With PBEsol, we obtain for Fe_{Cr}^{×} in intermetallic WCrFeAl (space group F-43m) (32-atom cell) a DOS within ~0.4 eV of EF of 0.886 states/eV per atom, a spin polarization near the Fermi level of -35.60 %, a net spin magnetic moment per cell of 5.66 μ_B and a maximum atom-resolved spin moment of 0.630 μ_B.
Calculations on Cu_{Zn}^{×} in intermetallic NiCuZnAl (space group P4mm) (32-atom cell) with mBEEF yield a DOS within ~0.4 eV of EF of 0.343 states/eV per atom.
Calculations on HfTa2VC3 (space group R3m) with LDA yield a DOS within ~0.4 eV of EF of 0.616 states/eV per atom.
Calculations on a neutral Ga-on-C antisite in Nb4GaC2 (space group R-3m) (28-atom cell) with HSEsol yield a DOS within ~0.4 eV of EF of 0.366 states/eV per atom.
With optPBE-vdW, we obtain for Co_{Zn}^{×} in intermetallic MnRhCoZn (space group F-43m) (32-atom cell) a DOS within ~0.4 eV of EF of 1.209 states/eV per atom, a spin polarization near the Fermi level of 14.06 %, a net spin magnetic moment per cell of 34.22 μ_B and a maximum atom-resolved spin moment of 3.120 μ_B.
With LDA, we obtain for Fe_{Ni} (4-fold site) in calcium nickel zinc silicide (Ca2Ni3ZnSi4) (space group C222) (1 in 9) a DOS within ~0.4 eV of EF of 0.488 states/eV per atom, a spin polarization near the Fermi level of -5.44 % and a maximum atom-resolved spin moment of 1.508 μ_B.
With LDA, we obtain for Ti_{Cr} (next to 8 Cr) in intermetallic V3Cr4 (space group R-3) (1 in 16) a DOS within ~0.4 eV of EF of 1.026 states/eV per atom.
With WC, we obtain for AgSr2B2S6 (space group C2/m) a DOS within ~0.4 eV of EF of 0.137 states/eV per atom.
Calculations on a neutral Mo vacancy (site 5 of 5) in WMo11 (space group Immm) (24-atom cell) with r2SCAN yield a DOS within ~0.4 eV of EF of 0.638 states/eV per atom.
Calculations on PdPtTeSe3 (space group Pc) with optB88-vdW yield a DOS within ~0.4 eV of EF of 0.315 states/eV per atom.
With HSE12, we obtain for intermetallic Sc4IrBi2 (space group I4/mcm) a DOS within ~0.4 eV of EF of 0.481 states/eV per atom.
Calculations on Co2C (space group Pnnm) with PBEsol yield a DOS within ~0.4 eV of EF of 1.028 states/eV per atom, an arithmetic mean of the Voigt and Reuss shear moduli of 119.1 GPa, a Young's modulus (Voigt–Reuss–Hill average) of 314.2 GPa, a νH of 0.319, an aggregate compressional wave velocity VP of 7.396 km/s and a transverse acoustic velocity vT in polycrystalline form of 3.815 km/s.
Calculations on a neutral C vacancy (3-fold site) in Hf6C5 (space group R-3m) (33-atom cell) with PBEsol yield a DOS within ~0.4 eV of EF of 0.460 states/eV per atom.
Calculations on Va_{Ti}^{×} in hafnium niobium titanium carbide (Hf2NbTi2C5) (space group R-3m) (40-atom cell) with PBEsol yield a DOS within ~0.4 eV of EF of 0.262 states/eV per atom.
With HSE06, we obtain for Hf_{Ta} in intermetallic TaWMo4Al2 (space group R-3m) (1 in 4) a DOS within ~0.4 eV of EF of 0.787 states/eV per atom.
With r2SCAN, we obtain for Mg_{i}^{×} in intermetallic MgAg3Ga3 (space group R-3) (28-atom cell) a DOS within ~0.4 eV of EF of 0.229 states/eV per atom.